Calculated properties

The (001) surface of Co2Cu in C2/m (11.3 Å film) was studied in DFT (PBE), where its electronic density of states near the Fermi level (within about 0.2 eV) equals 0.977 states/eV per atom, its near-E_F spin polarization equals -67.24 % and its maximum site-projected spin moment equals 1.799 Bohr magnetons.
a (100)-oriented ordered TiSe0.5S0.5 surface in Imm2 (8.2 Å film) was studied in DFT (PBEsol), where its electronic density of states near the Fermi level (within about 0.2 eV) equals 0.845 states/eV per atom.
Within DFT (PBEsol), the (001) surface of rock-salt VC in Fm-3m (4.1 Å film) is found to have an electronic density of states near the Fermi level (within about 0.2 eV) of 0.485 states/eV per atom.
The (111) surface of CuAl3 in Pm-3m (6.7 Å film) was studied in DFT-LDA (remark: doubtful), where its electronic density of states near the Fermi level (within about 0.2 eV) equals 0.406 states/eV per atom.
The (010) surface of ScCoSi in Pnma (8.0 Å film) was studied in DFT (PBE), where its electronic density of states near the Fermi level (within about 0.2 eV) equals 0.861 states/eV per atom.
a (100)-oriented NiAl2 surface in C2/m (6.3 Å film) was studied in DFT (PBEsol), where its electronic density of states near the Fermi level (within about 0.2 eV) equals 0.417 states/eV per atom.
Within DFT (PBE), a (010)-oriented W3Ge2Si4 surface in Fmm2 (6.9 Å film) is found to have an electronic density of states near the Fermi level (within about 0.2 eV) of 0.710 states/eV per atom.
Within DFT (PBEsol), a (001)-oriented Au surface in Fm-3m (12.4 Å film) is found to have an electronic density of states near the Fermi level (within about 0.2 eV) of 0.271 states/eV per atom.
The (100) surface of Ge3Si2C in Imm2 (5.4 Å film) was studied in DFT (PBEsol) (remark: doubtful), where its electronic density of states near the Fermi level (within about 0.2 eV) equals 0.282 states/eV per atom.
Within DFT (PBE), Ag3As in P63/mmc is found to have an electronic density of states near the Fermi level (within about 0.2 eV) of 0.328 states/eV per atom.
Within WC, a (0001)-oriented Co3Si surface in P63/mmc (7.8 Å film) is found to have an electronic density of states near the Fermi level (within about 0.2 eV) of 1.604 states/eV per atom.
Within r2SCAN meta-GGA, the (111) surface of Rh in Fm-3m (4.4 Å film) is found to have an electronic density of states near the Fermi level (within about 0.2 eV) of 1.700 states/eV per atom.